According to r2SCAN, the (11-1) IrAgS2 surface (space group P21/m, monoclinic) has a surface energy per unit area of 0.77 J/m^2. At the HSE06 level, CdBe2Se3 (space group Fdd2) shows a calculated minimum direct energy gap of 3.34 eV and a calculated band gap with SOC of 3.23 eV. At the r2SCAN, harmonic level, In2AuPd (space group P-3m1, trigonal) shows a softest optical mode frequency at the Γ point (r2SCAN, negative for an unstable mode) of 89 cm-1, a highest optical phonon frequency at the Gamma point calculated with r2SCAN without LO/TO splitting of 191 cm-1, a min. cell-doubling phonon freq. (r2SCAN, imaginary as negative) of 36 cm-1, a largest imaginary phonon frequency (r2SCAN, given as negative, 0 if none) of 0 cm-1, an upper limit of the r2SCAN phonon spectrum of 199 cm-1 and a phonon DOS centroid (r2SCAN) of 107 cm-1. According to r2SCAN+rVV10, the (10-10) NiAs-type VP surface (space group P63/mmc, hexagonal) has a work function φ of 4.90 eV. According to r2SCAN, the (01-12) PtB surface (space group R-3m, rhombohedral) has a surface energy per unit area of 1.50 J/m^2. According to HSE06, Sr2AgScO4 (space group P4/mmm) has a calculated energy band gap of 3.16 eV. At the r2SCAN level, B_i in Ga3Zn3Sc2 (space group Pmmm, orthorhombic) shows a volume occupied by a single inserted B atom of 2.3 Å3 and a change in total magnetization of the cell upon insertion of one B atom of 0.00 μB. At the r2SCAN level, the (103) Zr4ScN5 surface (space group Immm, orthorhombic) shows a surface energy per unit area of 1.97 J/m^2.